DFT results

scalar-relativistic r²SCAN gives the isolated neutral Cu–Cd diatomic system (lowest electronic state found, spin-unrestricted) an expectation value of the S² operator with the atoms 1.3 Å apart of 0.76, an expectation value of the S² operator with the atoms 1.4 Å apart of 0.76, an expectation value of the S² operator with the atoms 1.5 Å apart of 0.76, an expectation value of the S² operator with the atoms 1.6 Å apart of 0.76, an expectation value of the S² operator with the atoms 1.8 Å apart of 0.77 and an expectation value of the S² operator with the atoms 2 Å apart of 0.77.

scalar-relativistic r²SCAN predicts that the isolated neutral Si–Sr diatomic system (lowest electronic state found, spin-unrestricted) has an expectation value of the S² operator with the atoms 1.8 Å apart of 0.00, an expectation value of the S² operator with the atoms 2 Å apart of 0.00, an expectation value of the S² operator with the atoms 2.2 Å apart of 2.01, an expectation value of the S² operator with the atoms 2.4 Å apart of 2.56 and an expectation value of the S² operator with the atoms 2.6 Å apart of 2.58.

scalar-relativistic r²SCAN predicts that the isolated neutral Mo–Lu diatomic system (lowest electronic state found, spin-unrestricted) has an expectation value of the S² operator with the atoms 0.35 Å apart of 8.76, an expectation value of the S² operator with the atoms 0.4 Å apart of 0.76, an expectation value of the S² operator with the atoms 0.45 Å apart of 0.75, an expectation value of the S² operator with the atoms 0.5 Å apart of 0.76, an expectation value of the S² operator with the atoms 0.6 Å apart of 0.76 and an expectation value of the S² operator with the atoms 0.7 Å apart of 0.75.

scalar-relativistic r²SCAN gives the isolated neutral Cl–Y diatomic system (lowest electronic state found, spin-unrestricted) an expectation value of the S² operator with the atoms 1.1 Å apart of 1.01, an expectation value of the S² operator with the atoms 1.2 Å apart of 6.00, an expectation value of the S² operator with the atoms 1.3 Å apart of 2.00, an expectation value of the S² operator with the atoms 1.4 Å apart of 0.00, an expectation value of the S² operator with the atoms 1.5 Å apart of 0.00 and an expectation value of the S² operator with the atoms 1.6 Å apart of 0.00.

scalar-relativistic r²SCAN predicts that an isolated pair of neutral B and In atoms (lowest electronic state found, spin-unrestricted) has an expectation value of the S² operator with the atoms 0.125 Å apart of 0.00, an expectation value of the S² operator with the atoms 0.15 Å apart of 0.00, an expectation value of the S² operator with the atoms 0.2 Å apart of 2.01, an expectation value of the S² operator with the atoms 0.25 Å apart of 2.01, an expectation value of the S² operator with the atoms 0.3 Å apart of 2.01 and an expectation value of the S² operator with the atoms 0.35 Å apart of 2.01.

scalar-relativistic r²SCAN gives the isolated neutral K–Bi diatomic system (lowest electronic state found, spin-unrestricted) an expectation value of the S² operator with the atoms 0.3 Å apart of 2.01, an expectation value of the S² operator with the atoms 0.35 Å apart of 2.02, an expectation value of the S² operator with the atoms 0.4 Å apart of 2.01, an expectation value of the S² operator with the atoms 0.45 Å apart of 2.01, an expectation value of the S² operator with the atoms 0.5 Å apart of 2.02 and an expectation value of the S² operator with the atoms 0.6 Å apart of 2.01.

scalar-relativistic r²SCAN predicts that the isolated neutral La–Hg diatomic system (lowest electronic state found, spin-unrestricted) has an expectation value of the S² operator with the atoms 2.6 Å apart of 3.76, an expectation value of the S² operator with the atoms 2.8 Å apart of 3.76 and an expectation value of the S² operator with the atoms 3 Å apart of 3.76.

scalar-relativistic r²SCAN predicts that the isolated neutral Na–P diatomic system (lowest electronic state found, spin-unrestricted) has an expectation value of the S² operator with the atoms 1.4 Å apart of 0.00, an expectation value of the S² operator with the atoms 1.5 Å apart of 0.00, an expectation value of the S² operator with the atoms 1.6 Å apart of 2.01, an expectation value of the S² operator with the atoms 1.8 Å apart of 2.01, an expectation value of the S² operator with the atoms 2 Å apart of 2.01 and an expectation value of the S² operator with the atoms 2.2 Å apart of 2.02.

scalar-relativistic r²SCAN gives an isolated pair of neutral Na and Os atoms (lowest electronic state found, spin-unrestricted) an expectation value of the S² operator with the atoms 1.2 Å apart of 0.76, an expectation value of the S² operator with the atoms 1.3 Å apart of 0.76, an expectation value of the S² operator with the atoms 1.4 Å apart of 0.77, an expectation value of the S² operator with the atoms 1.5 Å apart of 0.78, an expectation value of the S² operator with the atoms 1.6 Å apart of 0.81 and an expectation value of the S² operator with the atoms 1.8 Å apart of 3.83.

scalar-relativistic r²SCAN predicts that an isolated pair of neutral Fe and Au atoms (lowest electronic state found, spin-unrestricted) has an expectation value of the S² operator with the atoms 1.4 Å apart of 3.76, an expectation value of the S² operator with the atoms 1.5 Å apart of 8.77, an expectation value of the S² operator with the atoms 1.6 Å apart of 8.77, an expectation value of the S² operator with the atoms 1.8 Å apart of 8.78, an expectation value of the S² operator with the atoms 2 Å apart of 8.77 and an expectation value of the S² operator with the atoms 2.2 Å apart of 8.77.

scalar-relativistic r²SCAN predicts that an isolated pair of neutral Sn atoms (lowest electronic state found, spin-unrestricted) has an expectation value of the S² operator with the atoms 0.35 Å apart of 0.00, an expectation value of the S² operator with the atoms 0.4 Å apart of 0.00, an expectation value of the S² operator with the atoms 0.45 Å apart of 0.00, an expectation value of the S² operator with the atoms 0.5 Å apart of 2.01, an expectation value of the S² operator with the atoms 0.6 Å apart of 2.01 and an expectation value of the S² operator with the atoms 0.7 Å apart of 2.01.

scalar-relativistic r²SCAN predicts that the isolated neutral Te–I diatomic system (lowest electronic state found, spin-unrestricted) has an expectation value of the S² operator with the atoms 0.8 Å apart of 3.76, an expectation value of the S² operator with the atoms 0.9 Å apart of 1.76, an expectation value of the S² operator with the atoms 1 Å apart of 0.76, an expectation value of the S² operator with the atoms 1.1 Å apart of 0.76, an expectation value of the S² operator with the atoms 1.2 Å apart of 0.76 and an expectation value of the S² operator with the atoms 1.3 Å apart of 0.76.

scalar-relativistic r²SCAN gives the isolated neutral Cr–Hf diatomic system (lowest electronic state found, spin-unrestricted) an expectation value of the S² operator with the atoms 1.3 Å apart of 0.00, an expectation value of the S² operator with the atoms 1.4 Å apart of 0.00, an expectation value of the S² operator with the atoms 1.5 Å apart of 2.01, an expectation value of the S² operator with the atoms 1.6 Å apart of 2.04, an expectation value of the S² operator with the atoms 1.8 Å apart of 2.41 and an expectation value of the S² operator with the atoms 2 Å apart of 6.26.

scalar-relativistic r²SCAN gives the isolated neutral Si–Ni diatomic system (lowest electronic state found, spin-unrestricted) an expectation value of the S² operator with the atoms 0.5 Å apart of 2.01, an expectation value of the S² operator with the atoms 0.6 Å apart of 2.01, an expectation value of the S² operator with the atoms 0.7 Å apart of 2.01, an expectation value of the S² operator with the atoms 0.8 Å apart of 2.07, an expectation value of the S² operator with the atoms 0.9 Å apart of 2.01 and an expectation value of the S² operator with the atoms 1 Å apart of 2.01.

scalar-relativistic r²SCAN predicts that the isolated neutral W–Pb diatomic system (lowest electronic state found, spin-unrestricted) has an expectation value of the S² operator with the atoms 1.6 Å apart of 2.44, an expectation value of the S² operator with the atoms 1.8 Å apart of 6.12, an expectation value of the S² operator with the atoms 2 Å apart of 6.22, an expectation value of the S² operator with the atoms 2.2 Å apart of 6.44, an expectation value of the S² operator with the atoms 2.4 Å apart of 6.30 and an expectation value of the S² operator with the atoms 2.6 Å apart of 6.54.

scalar-relativistic r²SCAN predicts that an isolated pair of neutral Pd and Cs atoms (lowest electronic state found, spin-unrestricted) has an expectation value of the S² operator with the atoms 1.4 Å apart of 0.75, an expectation value of the S² operator with the atoms 1.5 Å apart of 0.75, an expectation value of the S² operator with the atoms 1.6 Å apart of 0.75, an expectation value of the S² operator with the atoms 1.8 Å apart of 0.75, an expectation value of the S² operator with the atoms 2 Å apart of 0.75 and an expectation value of the S² operator with the atoms 2.2 Å apart of 0.75.

scalar-relativistic r²SCAN predicts that the isolated neutral Al–P diatomic system (lowest electronic state found, spin-unrestricted) has an expectation value of the S² operator with the atoms 0.9 Å apart of 0.00, an expectation value of the S² operator with the atoms 1 Å apart of 0.00, an expectation value of the S² operator with the atoms 1.1 Å apart of 0.00, an expectation value of the S² operator with the atoms 1.2 Å apart of 0.00, an expectation value of the S² operator with the atoms 1.3 Å apart of 0.00 and an expectation value of the S² operator with the atoms 1.4 Å apart of 0.00.

scalar-relativistic r²SCAN gives the isolated neutral H–V diatomic system (lowest electronic state found, spin-unrestricted) an expectation value of the S² operator with the atoms 1.2 Å apart of 6.01 and an expectation value of the S² operator with the atoms 1.3 Å apart of 6.01.

scalar-relativistic r²SCAN predicts that the isolated neutral B–Ni diatomic system (lowest electronic state found, spin-unrestricted) has an expectation value of the S² operator with the atoms 0.1 Å apart of 3.75, an expectation value of the S² operator with the atoms 0.125 Å apart of 3.75, an expectation value of the S² operator with the atoms 0.15 Å apart of 3.75, an expectation value of the S² operator with the atoms 0.2 Å apart of 3.75, an expectation value of the S² operator with the atoms 0.25 Å apart of 3.75 and an expectation value of the S² operator with the atoms 0.3 Å apart of 3.75.

scalar-relativistic r²SCAN predicts that the isolated neutral Rb–Zr diatomic system (lowest electronic state found, spin-unrestricted) has an expectation value of the S² operator with the atoms 2.2 Å apart of 3.79, an expectation value of the S² operator with the atoms 2.4 Å apart of 3.80, an expectation value of the S² operator with the atoms 2.6 Å apart of 3.81, an expectation value of the S² operator with the atoms 2.8 Å apart of 3.82 and an expectation value of the S² operator with the atoms 3 Å apart of 3.83.

scalar-relativistic r²SCAN gives an isolated pair of neutral As and Pt atoms (lowest electronic state found, spin-unrestricted) an expectation value of the S² operator with the atoms 1.4 Å apart of 0.76, an expectation value of the S² operator with the atoms 1.5 Å apart of 0.76, an expectation value of the S² operator with the atoms 1.6 Å apart of 0.76, an expectation value of the S² operator with the atoms 1.8 Å apart of 0.76 and an expectation value of the S² operator with the atoms 2 Å apart of 0.76.

scalar-relativistic r²SCAN predicts that the isolated neutral P–S diatomic system (lowest electronic state found, spin-unrestricted) has an expectation value of the S² operator with the atoms 0.125 Å apart of 0.75, an expectation value of the S² operator with the atoms 0.15 Å apart of 0.75, an expectation value of the S² operator with the atoms 0.2 Å apart of 0.75, an expectation value of the S² operator with the atoms 0.25 Å apart of 0.75, an expectation value of the S² operator with the atoms 0.3 Å apart of 0.75 and an expectation value of the S² operator with the atoms 0.35 Å apart of 0.75.

scalar-relativistic r²SCAN predicts that the isolated neutral Co–Ba diatomic system (lowest electronic state found, spin-unrestricted) has an expectation value of the S² operator with the atoms 0.7 Å apart of 0.75, an expectation value of the S² operator with the atoms 0.8 Å apart of 0.76, an expectation value of the S² operator with the atoms 0.9 Å apart of 0.76, an expectation value of the S² operator with the atoms 1 Å apart of 0.76, an expectation value of the S² operator with the atoms 1.1 Å apart of 0.75 and an expectation value of the S² operator with the atoms 1.2 Å apart of 0.75.

scalar-relativistic r²SCAN predicts that the isolated neutral P–Co diatomic system (lowest electronic state found, spin-unrestricted) has an expectation value of the S² operator with the atoms 1.8 Å apart of 6.03 and an expectation value of the S² operator with the atoms 2 Å apart of 6.06.

scalar-relativistic r²SCAN gives the isolated neutral S–I diatomic system (lowest electronic state found, spin-unrestricted) an expectation value of the S² operator with the atoms 0.6 Å apart of 3.76, an expectation value of the S² operator with the atoms 0.7 Å apart of 3.76, an expectation value of the S² operator with the atoms 0.8 Å apart of 3.76, an expectation value of the S² operator with the atoms 0.9 Å apart of 3.76, an expectation value of the S² operator with the atoms 1 Å apart of 0.76 and an expectation value of the S² operator with the atoms 1.1 Å apart of 0.76.

scalar-relativistic r²SCAN predicts that the isolated neutral Li–Tl diatomic system (lowest electronic state found, spin-unrestricted) has an expectation value of the S² operator with the atoms 1.5 Å apart of 2.01, an expectation value of the S² operator with the atoms 1.6 Å apart of 2.01, an expectation value of the S² operator with the atoms 1.8 Å apart of 2.01, an expectation value of the S² operator with the atoms 2 Å apart of 2.01, an expectation value of the S² operator with the atoms 2.2 Å apart of 2.01 and an expectation value of the S² operator with the atoms 2.4 Å apart of 2.01.

scalar-relativistic r²SCAN gives the isolated neutral Si–Y diatomic system (lowest electronic state found, spin-unrestricted) an expectation value of the S² operator with the atoms 1.8 Å apart of 0.76, an expectation value of the S² operator with the atoms 2 Å apart of 0.77 and an expectation value of the S² operator with the atoms 2.2 Å apart of 0.78.

scalar-relativistic r²SCAN predicts that the isolated neutral O–Hg diatomic system (lowest electronic state found, spin-unrestricted) has an expectation value of the S² operator with the atoms 0.5 Å apart of 0.00, an expectation value of the S² operator with the atoms 0.6 Å apart of 0.00, an expectation value of the S² operator with the atoms 0.7 Å apart of 0.00, an expectation value of the S² operator with the atoms 0.8 Å apart of 0.00, an expectation value of the S² operator with the atoms 0.9 Å apart of 0.00 and an expectation value of the S² operator with the atoms 1 Å apart of 0.00.

scalar-relativistic r²SCAN predicts that the isolated neutral Sc–Cu diatomic system (lowest electronic state found, spin-unrestricted) has an expectation value of the S² operator with the atoms 0.2 Å apart of 6.01, an expectation value of the S² operator with the atoms 0.25 Å apart of 2.01, an expectation value of the S² operator with the atoms 0.3 Å apart of 2.01, an expectation value of the S² operator with the atoms 0.35 Å apart of 0.49, an expectation value of the S² operator with the atoms 0.4 Å apart of 0.00 and an expectation value of the S² operator with the atoms 0.45 Å apart of 0.00.

scalar-relativistic r²SCAN predicts that the isolated neutral Cu–Bi diatomic system (lowest electronic state found, spin-unrestricted) has an expectation value of the S² operator with the atoms 0.8 Å apart of 0.00, an expectation value of the S² operator with the atoms 0.9 Å apart of 0.00, an expectation value of the S² operator with the atoms 1 Å apart of 0.00, an expectation value of the S² operator with the atoms 1.1 Å apart of 2.01, an expectation value of the S² operator with the atoms 1.2 Å apart of 2.01 and an expectation value of the S² operator with the atoms 1.3 Å apart of 2.01.

scalar-relativistic r²SCAN gives an isolated pair of neutral N and Al atoms (lowest electronic state found, spin-unrestricted) an expectation value of the S² operator with the atoms 1.3 Å apart of 0.68, an expectation value of the S² operator with the atoms 1.4 Å apart of 0.69 and an expectation value of the S² operator with the atoms 1.5 Å apart of 2.02.

scalar-relativistic r²SCAN predicts that the isolated neutral Mn–Ru diatomic system (lowest electronic state found, spin-unrestricted) has an expectation value of the S² operator with the atoms 0.25 Å apart of 0.75, an expectation value of the S² operator with the atoms 0.3 Å apart of 0.76, an expectation value of the S² operator with the atoms 0.35 Å apart of 0.76, an expectation value of the S² operator with the atoms 0.4 Å apart of 0.76, an expectation value of the S² operator with the atoms 0.45 Å apart of 0.76 and an expectation value of the S² operator with the atoms 0.5 Å apart of 0.76.